crystal, symmetry, case, functional, remark, "vacancy–solute binding energy, positive for attraction [eV]"
NbB2, P6/mmm, "Sc diffusion via vacancies, substitutional on the Nb site, paired with V_Nb", optB86b-vdW on r2SCAN geometries, not checked against measurements, 0.02
MoC, P-6m2, "Pt migration by the vacancy mechanism, on C's site, paired with a vacancy of C", RPBE on r2SCAN geometries, not checked against measurements; the host rearranges differently round the pair and the lone vacancy, 0.98
PtAl2, Fm-3m, "Mo migration by the vacancy mechanism, on Al's site, paired with a vacancy of Al", PBEsol on r2SCAN geometries, not checked against measurements, 0.12
RuTi, Pm-3m, "Mn diffusion via vacancies, substitutional on the Ti site, paired with V_Ti", optB86b-vdW on r2SCAN geometries, not checked against measurements; may not be converged with the cell's size, -0.23
HfB2, P6/mmm, "Mg diffusion via vacancies, substitutional on the Hf site, paired with V_Hf", r2SCAN, not checked against measurements; may not be converged with the cell's size, -0.39
Ni2Si, Pnma, "Sb diffusion via vacancies, solute Sb substituted for Ni plus an Ni vacancy as the starting pair, whose minimum-energy configuration has Sb on the Si site, b < a < c", PBEsol on r2SCAN geometries, not checked against measurements; the host rearranges differently round the pair and the lone vacancy, 0.68
VN, P-6m2, "Mg diffusion via vacancies, on the V sublattice, in a pair with one V vacancy", PBEsol on r2SCAN geometries, not checked against measurements; a structure wasn't relaxed in its final electronic state, 0.62
NiSi2, Fm-3m, "Fe migration by the vacancy mechanism, on Ni's site, paired with a vacancy of Ni", optB86b-vdW on r2SCAN geometries, not checked against measurements, -0.02
OsAl, Pm-3m, "Cd migration by the vacancy mechanism, on Al's site, paired with a vacancy of Al", optB86b-vdW on r2SCAN geometries, not checked against measurements; in the lowest pair an atom of Os has filled the Al vacancy and left its own site empty, 0.71
RuSi, Pm-3m, "Cr migration by the vacancy mechanism, on Ru's site, paired with a vacancy of Ru", optB86b-vdW on r2SCAN geometries, not checked against measurements; may not be converged with the cell's size, -0.17
NbSi2, P6222, "Ca diffusion via vacancies, substitutional on the Si site, paired with V_Si", r2SCAN, not checked against measurements, 1.48
HfC, Fm-3m, "Na diffusion via vacancies, substitutional on the Hf site, paired with V_Hf", optB86b-vdW on r2SCAN geometries, not checked against measurements, 2.56
TiSi, Pnma, "La migration by the vacancy mechanism, on Si's site, paired with a vacancy of Si, axes b < c < a", r2SCAN, not checked against measurements; the host rearranges differently round the pair and the lone vacancy; in the lowest pair an atom of Ti has filled the Si vacancy and left its own site empty, 2.26
Nb4N3, I4/mmm, "Hf diffusion via vacancies, substitutional on the Nb site, paired with V_Nb", r2SCAN, not checked against measurements, 0.08
ZrSi2, Cmcm, "vanadium diffusion via vacancies, on Zr's site, paired with a Zr vacancy, axes c < a < b", optB86b-vdW on r2SCAN geometries, not checked against measurements, 0.32
Ru2Al3, I4/mmm, "vanadium diffusion via vacancies, substitutional on the Ru site, paired with V_Ru", optB86b-vdW on r2SCAN geometries, not checked against measurements, 0.17
TiSi2, Cmcm, "Be diffusion via vacancies, replacing silicon, paired with a silicon vacancy, with a < c < b", optB86b-vdW on r2SCAN geometries, not checked against measurements, -0.19
ZrC, Fm-3m, "In migration by the vacancy mechanism, on C's site, paired with a vacancy of C", RPBE on r2SCAN geometries, not checked against measurements, 0.09
ScAl, Pm-3m, "Ge diffusion via vacancies, substitutional on the Al site, paired with V_Al", r2SCAN, not checked against measurements, 0.35
V2N, P-31m, "Ag diffusion via vacancies, on the V sublattice, in a pair with one V vacancy", RPBE on r2SCAN geometries, not checked against measurements, 0.53
Ni3Si, Pm-3m, "Zr diffusion via vacancies, substitutional on the Ni site, paired with V_Ni", PBEsol on r2SCAN geometries, not checked against measurements, 0.70
Ti3SiC2, P63/mmc, "Hf diffusion via vacancies, substitutional on the Si site, paired with V_Si", RPBE on r2SCAN geometries, not checked against measurements, -0.05
RuAl, Pm-3m, "Cr diffusion via vacancies, substitutional on the Al site, paired with V_Al", optB86b-vdW on r2SCAN geometries, not checked against measurements; the vacancy wasn't relaxed in its final electronic state; in the lowest pair an atom of Ru has filled the Al vacancy and left its own site empty, 0.00
Mo3Al, Pm-3n, "Ni migration by the vacancy mechanism, on Mo's site, paired with a vacancy of Mo", PBEsol on r2SCAN geometries, not checked against measurements, 0.54
Al3Sc, Pm-3m, "Re diffusion via vacancies, substitutional on the Al site, paired with V_Al", RPBE on r2SCAN geometries, not checked against measurements, 0.12
IrAl, Pm-3m, "Fe diffusion via vacancies, substitutional on the Ir site, paired with V_Ir", optB86b-vdW on r2SCAN geometries, not checked against measurements; may not be converged with the cell's size, -0.07
RhAl, Pm-3m, "K diffusion via vacancies, substitutional on the Al site, paired with V_Al", optB86b-vdW on r2SCAN geometries, not checked against measurements, -0.07
Ta2AlC, P63/mmc, "Ge diffusion via vacancies, substitutional on the Al site, paired with V_Al", RPBE on r2SCAN geometries, not checked against measurements, 0.22
WC, P-6m2, "Pt migration by the vacancy mechanism, on C's site, paired with a vacancy of C", PBEsol on r2SCAN geometries, not checked against measurements; the host rearranges differently round the pair and the lone vacancy, 1.15
V2AlC, P63/mmc, "Ti diffusion via vacancies, substitutional on the Al site, paired with V_Al", optB86b-vdW on r2SCAN geometries, not checked against measurements, -0.02
IrO2, P42/mnm, "Ga migration by the vacancy mechanism, on Ir's site, paired with a vacancy of Ir", optB86b-vdW on r2SCAN geometries, not checked against measurements, 0.00
Mo3Si, Pm-3n, "Ca diffusion via vacancies, substitutional on the Mo site, paired with V_Mo", RPBE on r2SCAN geometries, not checked against measurements, 1.65